When tetragonal Cd2SnS4 (No. 121) is calculated with HSE06+D3, the heat of formation is -0.60 eV atom⁻¹.
When the neutral charge state of OV in 3C-SiC under an applied strain of (+0.5, +0.5, −2)% is calculated with ΔSCF r2SCAN, the no-phonon line energy is 1.087 eV.
When tetragonal LuIrSi3 (No. 107) is calculated with r²SCAN, the net magnetic moment μ is 0.00 Bohr magnetons per atom.
We ran r²SCAN on rhombohedral Ba3La4O9 (No. 166) and found that its heat of formation is -3.31 eV atom⁻¹.
When SiO2: α-quartz with 1 N and 2 Si added, and 1 O removed, in charge state −1, structure 1e2bec is calculated with PBEsol, the energy change from the start is -1.71 eV.
We ran r²SCAN on tetragonal Sc2MgZrAs4 (No. 139) and found that its crystal density is 5.07 g cm⁻³, its energy above the convex hull of competing phases is 33 meV/atom, its cohesion energy is 4.64 eV atom⁻¹ and its N(EF) is 0.12 per eV per atom.
As measured, NiSe2 (Pa-3) has a formation enthalpy of -26 kcal/mol (298 K). When NiSe2 (Fd-3m) is calculated with r2SCAN+rVV10, the heat of formation is -0.32 eV atom⁻¹.
We ran GGA-PBE on the (112) surface plane of tetragonal Lu3Zr (No. 139) and found that its surface energy σ is 1.18 J/m2.
When the Pt–Ge(110) contact with 3 ML of ZnSe inserted at the interface is calculated with r2SCAN, the electron Schottky barrier is 0.696 eV.
When hexagonal CeCuPb (No. 186) is calculated with r²SCAN, the maximum local moment m_max is 1.03 μB, the magnetisation μ0M is 0.00 T, the abs(P(EF)) is 0.0 % and the energy of the lowest non-ferromagnetic order relative to the ferromagnetic state is -7 meV per magnetic atom.
When rhombohedral Rb3Au3Sb2 (No. 166) is calculated with r2SCAN+rVV10, the net magnetic moment μ is 0.00 Bohr magnetons per atom.
When hexagonal Mg2Au3PaO6 (No. 182) is calculated with r²SCAN, the net magnetic moment μ is 0.00 Bohr magnetons per atom.